Zn3CdTeSSe2 (Amm2, orthorhombic)
functional: DFT (LDA)
Debye temperature from elastic wave velocities: 241.4 K
alloy formation enthalpy from the Amm2 parent compounds CdZn3S2Se2 and CdZn3Te2Se2: 52.80 meV per atom

Au2CuZn4 (R-3m)
functional: DFT-PBEsol
lowest optical phonon frequency at Γ (imaginary shown as negative): 27.00 cm-1